Q: What does PBEsol give for Nb$_5$Mo$_4$ [P$\bar{3}$m1]?
A: The E$_f$ is -0.13 eV atom⁻¹.